{"compound": "solid solution of 30 mol% MoS2 in WS2, Ta-doped at a level of 10^20.7 cm⁻³, grown under hydrogen (10^−2 bar, 1100 °C, anion share 0.75) and thermally annealed at 500 °C", "method": "HSE06 defect energies with mass action", "remark": "hydrogen from H2 or its compound with the anion, whichever gives it the lower chemical potential; in holes, at the solubility limit", "base-10 logarithm of the doping limit per cm³": 20.76}
{"compound": "lanthanum antimonide La2Sb", "space_group": "I4/mmm, No. 139", "system": "(0 0 1) surface", "method": "PET-MAD", "MLIP transition-state energy for NH3 dissociation on MLIP-relaxed structures [eV]": 0.37, "non-dissociative NH3 adsorption energy for structures optimised and evaluated with a machine-learning interatomic potential [eV]": -0.89, "NH3 dissociation final-state energy EFS (adjacent fragments, ML potential energies and geometries) [eV]": -1.90}
{"compound": "LaPt intermetallic", "space_group": "Pm-3m, No. 221", "method": "DFT (r2SCAN)", "average volume per atom [Å³ per atom]": 24.4}
{"compound": "CuGaSe2 doped to 10^17.2 cm⁻³ with lithium and prepared at a growth temperature of 915 °C, a copper share of 1 and an anion share of 1", "method": "VASP (PBEsol with hybrid band edges)", "log₁₀ of the valence-band hole concentration in cm⁻³": 18.51, "log10(compensating charge concentration [cm^-3])": 20.48, "supersaturation of the dopant [eV]": -1.11}
{"compound": "Y5Pd2Pb intermetallic", "space_group": "I4/mcm, No. 140", "method": "DFT (r2SCAN)", "average volume per atom [Å³ per atom]": 26.2}
{"compound": "HgGaIO6", "space_group": "P312", "method": "hybrid DFT (HSE06)", "calculated Eg (direct) [eV]": 2.82}
{"compound": "Si: silicon with 2 B, 1 F and 1 H added, and 1 Si removed, in charge state −1, structure a519aa", "method": "DFT (r2SCAN)", "total energy change from the initial state [eV]": -0.36}
{"compound": "LaGeAs", "space_group": "P21/m", "system": "no spin", "method": "DFT (r2SCAN)", "ΔEf [eV per atom]": -1.07}
{"compound": "Mg2CuIn intermetallic", "space_group": "P4/mmm, No. 123", "method": "DFT (r2SCAN)", "calculated Eg [eV]": 0.00}
{"compound": "ATO-type SiO2 at 313 K and 3.4 bar", "system": "10% CF4 in N2, emptied to 0.02 bar", "method": "Our DFT code (PBE-D4)", "working capacity [mmol/g]": 0.490, "percentage released [%]": 70.4}
{"compound": "BaNiRuP2", "space_group": "P4/nmm", "method": "r2SCAN+rVV10", "net magnetic moment μ [μ_B/atom]": 0.00}
{"compound": "ZrMo2O8", "space_group": "P-3m1", "method": "r2SCAN+rVV10", "ΔEf [eV per atom]": -2.53}
{"compound": "NaCl-type LaS(1 0 0)", "method": "r2SCAN+rVV10", "work function φ [eV]": 2.13, "experiment": "LaS (phase not stated): work function = 4.15 eV (1700 K, thermionic emission)"}
{"compound": "lanthanum palladium arsenide LaPdAs", "space_group": "P63/mmc, No. 194", "system": "(0001) surface", "method": "r2SCAN+rVV10", "work function φ [eV]": 2.21}
{"compound": "ScAlTeO6", "space_group": "P312, No. 149", "method": "DFT (LDA)", "net magnetic moment μ [μ_B/atom]": 0.00}
{"compound": "Lu3Y2Pt2Sn intermetallic", "space_group": "I-42m, No. 121", "method": "DFT (r2SCAN)", "average volume per atom [Å³ per atom]": 24.8}